[harmonic transition-state theory on rev-vdW-DF2] elementary step Si3H8* → SiH3SiHSiH3* + H* on tetragonal MoSi2(112) (Si termination) with (CH3)3CN pre-adsorbed at 2.4 per nm², simulation cell of 1.65 nm² in the surface plane (remark: this method missed its lab check on clean surfaces' barriers; the layer rearranges into a higher form than its reference, and a lower one may exist; the barrier may be too low, as DFT didn't follow the whole path): log10 of the reverse rate coefficient in s⁻¹ per surface site at 300 °C, for unit coverages of the reacting species = -1.1
[harmonic transition-state theory on rev-vdW-DF2] the reaction Si3H8* → SiH3SiH2* + SiH3* on Si-terminated CoSi2(111) precovered with 1.8 PF3 per nm², 1.12 nm² cell (remark: this method missed its lab check on clean surfaces' barriers; an adsorbed state may be short-lived): log10 of the reverse rate coefficient in s⁻¹ per surface site at 300 °C, for unit coverages of the reacting species = -5.8
[harmonic transition-state theory on rev-vdW-DF2] splitting of chemisorbed AlHI2 into adsorbed AlI2 and a hydrogen adatom on Al-terminated NiAl(100) (remark: this method missed its lab check on barriers; an adsorbate has partly split): log10 of the reverse rate coefficient in s⁻¹ per surface site at 300 °C, for unit coverages of the reacting species = 8.2
[harmonic transition-state theory on r2SCAN+rVV10//rev-vdW-DF2] reaction RhCp(CO)2* + O* → RhCp(CO)* + CO2* on Rh(111) (remark: the same calculation in rev-vdW-DF2 missed its lab check on barriers; an adsorbate's ring lies on the surface, and has nearly left its metal; a lower path, on which other bonds change too, may exist; the slab's lower magnetic state isn't used): log10 of the reverse rate coefficient in s⁻¹ per surface site at 300 °C, for unit coverages of the reacting species = 2.1
[harmonic transition-state theory on optB88-vdW//rev-vdW-DF2] the reaction SiCl4* → SiCl3* + Cl* on Ni-terminated δ-Ni2Si(100) (axes b < a < c) precovered with 13.4 Si per nm², 1.05 nm² cell (remark: the same calculation in rev-vdW-DF2 missed its lab check on clean surfaces' barriers; the surface itself rearranges; the saddle is mainly another motion than the bond's breaking): log10 of the reverse rate coefficient in s⁻¹ per surface site at 300 °C, for unit coverages of the reacting species = -5.1
[harmonic transition-state theory on RPBE//rev-vdW-DF2] adsorbed HF + adsorbed O → adsorbed OH + adsorbed F over Ir(100) (remark: a lower minimum than the products' lies just after the saddle; no saddle was found on the path): log10 of the reverse rate coefficient in s⁻¹ per surface site at 300 °C, for unit coverages of the reacting species = 13.1
[harmonic transition-state theory on r2SCAN+rVV10//rev-vdW-DF2] reaction Ta(cyclo[CCHCHCHCH])(Cp)* → Ta(Cp)* + cyclo[CCHCHCHCH]* on N-terminated ε-TaN(10-11) (remark: the same calculation in rev-vdW-DF2 missed its lab check on barriers; a much lower path may exist): log10 of the reverse rate coefficient in s⁻¹ per surface site at 300 °C, for unit coverages of the reacting species = 0.3
[harmonic transition-state theory on optB88-vdW//rev-vdW-DF2] reaction Ti(N(CH3)2)3(Cp)* → Ti(cyclo[CCHCHCHCH])(N(CH3)2)3* + H* on Si-terminated TiSi(210) (axes b < c < a) (remark: the same calculation in rev-vdW-DF2 missed its lab check on barriers; an adsorbate's ring lies on the surface, and has nearly left its metal; the barrier may be too low, as DFT didn't follow the whole path): log10 of the reverse rate coefficient in s⁻¹ per surface site at 300 °C, for unit coverages of the reacting species = 0.5
[harmonic transition-state theory on RPBE//rev-vdW-DF2] the reaction Si2H6* → SiH3SiH2* + H* on Mo(321) precovered with 10.8 F per nm², 1.11 nm² cell (remark: an adsorbed state may be short-lived; the saddle is mainly another motion than the bond's breaking): log10 of the reverse rate coefficient in s⁻¹ per surface site at 300 °C, for unit coverages of the reacting species = 8.0
[harmonic transition-state theory on rev-vdW-DF2] the reaction Ru(acac)2(CO)2* + O* → Ru(acac)(CO)2* + CH3C(O)2CHC(CH3)O* on Ru(0001), acac: acetylacetonate (remark: this method missed its lab check on barriers; a ligand is bound by another atom than usual; only an estimate, as no saddle converged): log10 of the reverse rate coefficient in s⁻¹ per surface site at 300 °C, for unit coverages of the reacting species = 1.5
[harmonic transition-state theory on rev-vdW-DF2] elementary step HCHO* → HCO* + H* on the Al/Cu-terminated θ-CuAl2(101) surface (remark: this method missed its lab check on barriers; the surface itself rearranges): log10 of the reverse rate coefficient in s⁻¹ per surface site at 300 °C, for unit coverages of the reacting species = 8.9
[harmonic transition-state theory on optB88-vdW//rev-vdW-DF2] RuCl2* → RuCl* + Cl* on Ru/Si-terminated RuSi(110) (CsCl-type) with 14.4 Si per nm² already adsorbed, simulation cell of 0.97 nm² in the surface plane (remark: the same calculation in rev-vdW-DF2 missed its lab check on clean surfaces' barriers; an adsorbed state may be short-lived; the surface itself rearranges; the saddle has no imaginary mode on a rigid slab; a lower path, on which other bonds change too, may exist): log10 of the reverse rate coefficient in s⁻¹ per surface site at 300 °C, for unit coverages of the reacting species = 4.2
[harmonic transition-state theory on r2SCAN+rVV10//rev-vdW-DF2] reaction Al(CH3)* → Al* + CH3* on Al-terminated Al3Ta(110) precovered with 17.2 Al per nm², simulation cell of 1.4 nm² in the surface plane (remark: the same calculation in rev-vdW-DF2 missed its lab check on clean surfaces' barriers; the surface itself rearranges; the saddle has no imaginary mode on a rigid slab): log10 of the reverse rate coefficient in s⁻¹ per surface site at 300 °C, for unit coverages of the reacting species = 12.1
[harmonic transition-state theory on rev-vdW-DF2] decomposition of SiHI2* to SiI2* + H* over silicon-terminated Mo3Si(110) with preadsorbed chlorine (4.4 atoms/nm²), simulation cell of 1.35 nm² in the surface plane (remark: this method missed its lab check on clean surfaces' barriers): log10 of the reverse rate coefficient in s⁻¹ per surface site at 300 °C, for unit coverages of the reacting species = 11.6
[harmonic transition-state theory on RPBE//rev-vdW-DF2] SiI2N(CH3)2* → SiIN(CH3)2* + I* on the Si/Ti-terminated C54-TiSi2(131) surface (lattice parameters a < b < c) (remark: a bond is so stretched that an adsorbate may be little more than its pieces; no saddle was found on the path): log10 of the reverse rate coefficient in s⁻¹ per surface site at 300 °C, for unit coverages of the reacting species = 0.9
[harmonic transition-state theory on rev-vdW-DF2] decomposition of SiH3CH3* to CH3* + SiH3* on the (100) face of CoSi terminated by both cobalt and silicon and carrying 20.5 Co adatoms per square nanometer, simulation cell of 1.17 nm² in the surface plane (remark: this method missed its lab check on clean surfaces' barriers; an adsorbed state may be short-lived; the path may rise further; only an estimate, as no saddle converged; further bonds break past the saddle): log10 of the reverse rate coefficient in s⁻¹ per surface site at 300 °C, for unit coverages of the reacting species = 6.0
[harmonic transition-state theory on rev-vdW-DF2] CCN* → CN* + C* on Ni/Si-terminated NiSi(111) (remark: this method missed its lab check on barriers; the surface itself rearranges): log10 of the reverse rate coefficient in s⁻¹ per surface site at 300 °C, for unit coverages of the reacting species = 0.7
[harmonic transition-state theory on rev-vdW-DF2] reaction SiH3CH3* → CH3* + SiH3* on Si-terminated TaSi2(10-12) whose surface already holds 3.9 N(CH3)2 per nm², simulation cell of 1.53 nm² in the surface plane (remark: this method missed its lab check on clean surfaces' barriers; the surface itself rearranges; the layer rearranges into a higher form than its reference, and a lower one may exist; only an estimate, as no saddle converged): log10 of the reverse rate coefficient in s⁻¹ per surface site at 300 °C, for unit coverages of the reacting species = -7.0
[harmonic transition-state theory on RPBE//rev-vdW-DF2] decomposition of AlH(CH3)2* to Al(CH3)2* + H* over aluminum-terminated Al3Ti(110) with preadsorbed chlorine (10.0 atoms/nm²), simulation cell of 1.4 nm² in the surface plane (remark: the surface itself rearranges; the layer rearranges into a lower form than its reference; an adsorbed state may be short-lived; the layer has a lower arrangement that the search missed; the barrier may be far too high, as the path may not begin at the reactant's lowest pose; the saddle has no imaginary mode on a rigid slab; may include a further rebuilding of the surface): log10 of the reverse rate coefficient in s⁻¹ per surface site at 300 °C, for unit coverages of the reacting species = 3.0
[harmonic transition-state theory on optB88-vdW//rev-vdW-DF2] SiH2I2(ads) → SiHI2(ads) + H(ads) on Si-terminated NbSi2(10-12), N(CH3)2-precovered at 3.9 nm⁻², simulation cell of 1.53 nm² in the surface plane (remark: the same calculation in rev-vdW-DF2 missed its lab check on clean surfaces' barriers; the surface itself rearranges; a bond is so stretched that an adsorbate may be little more than its pieces; the layer rearranges into a higher form than its reference, and a lower one may exist; an adsorbed state may be short-lived; only an estimate, as no saddle converged): log10 of the reverse rate coefficient in s⁻¹ per surface site at 300 °C, for unit coverages of the reacting species = 2.5
[harmonic transition-state theory on RPBE//rev-vdW-DF2] the reaction CH2C* → CH2* + C* on Al/Co-terminated CoAl(110): log10 of the reverse rate coefficient in s⁻¹ per surface site at 300 °C, for unit coverages of the reacting species = 1.1
[harmonic transition-state theory on optB88-vdW//rev-vdW-DF2] reaction NiCl2* + H* → NiCl* + HCl* on Si-terminated NiSi2(111) precovered with 7.8 H per nm², simulation cell of 1.15 nm² in the surface plane (remark: the same calculation in rev-vdW-DF2 missed its lab check on clean surfaces' barriers; an adsorbed state may be short-lived; the layer rearranges into a higher form than its reference, and a lower one may exist): log10 of the reverse rate coefficient in s⁻¹ per surface site at 300 °C, for unit coverages of the reacting species = 3.8
[harmonic transition-state theory on rev-vdW-DF2] reaction Co(tmeda)Cl2* → Co(tmeda)Cl* + Cl* on Co(0001), tmeda: tetramethylethylenediamine (remark: this method missed its lab check on barriers; a pose with a barely broken bond is lower; the path may not begin at the reactant's pose; it probably has a faster way to split; no saddle was found on the path; further bonds break past the saddle): log10 of the reverse rate coefficient in s⁻¹ per surface site at 300 °C, for unit coverages of the reacting species = 11.9
[harmonic transition-state theory on optB88-vdW//rev-vdW-DF2] CH3CCCCH2* → CH3CC* + CH2C* on AlCl-precovered (4.9 nm⁻²) Al/Rh-terminated RhAl(110), simulation cell of 1.01 nm² in the surface plane (remark: the same calculation in rev-vdW-DF2 missed its lab check on clean surfaces' barriers): log10 of the reverse rate coefficient in s⁻¹ per surface site at 300 °C, for unit coverages of the reacting species = 3.1
[harmonic transition-state theory on RPBE//rev-vdW-DF2] reaction I2* → 2 I* on Si-terminated MnP-type RhSi(011) (axes b < a < c) precovered with 8.8 Cl per nm², simulation cell of 1.58 nm² in the surface plane (remark: the saddle has no imaginary mode on a rigid slab): log10 of the reverse rate coefficient in s⁻¹ per surface site at 300 °C, for unit coverages of the reacting species = -0.2
[harmonic transition-state theory on optB88-vdW//rev-vdW-DF2] the reaction Ni(cyclo[C(CHCH3)CHCHCHCH])* → Ni* + cyclo[C(CHCH3)CHCHCHCH]* on Al-terminated Ni2Al3(10-11) (remark: the same calculation in rev-vdW-DF2 missed its lab check on barriers; the surface itself rearranges; a lower minimum than the products' lies just after the saddle): log10 of the reverse rate coefficient in s⁻¹ per surface site at 300 °C, for unit coverages of the reacting species = 5.7
[harmonic transition-state theory on r2SCAN+rVV10//rev-vdW-DF2] the reaction Hf(MeCp)2N* → Hf(MeCp)2* + N* on Hf/N-terminated HfN(100) (remark: the same calculation in rev-vdW-DF2 missed its lab check on barriers; the barrier may be far too high, as the path may not begin at the reactant's lowest pose): log10 of the reverse rate coefficient in s⁻¹ per surface site at 300 °C, for unit coverages of the reacting species = 8.7
[harmonic transition-state theory on RPBE//rev-vdW-DF2] CH3CH(CH3)OH(a) → CH3CH(CH2)OH(a) + H(a) on the Pt(111) facet: log10 of the reverse rate coefficient in s⁻¹ per surface site at 300 °C, for unit coverages of the reacting species = 5.6, log10 γ at 300 °C, γ = reaction probability per gas-surface collision = -14.1
[harmonic transition-state theory on r2SCAN+rVV10//rev-vdW-DF2] ligand release Al(CH3CH(CH2)CH3)(CH3)* → Al(CH3)* + CH3CH(CH2)CH3* on the Al-terminated D023 ZrAl3(110) slab (remark: the same calculation in rev-vdW-DF2 missed its lab check on barriers; no saddle, as the path falls straight to the products): log10 of the reverse rate coefficient in s⁻¹ per surface site at 300 °C, for unit coverages of the reacting species = 10.5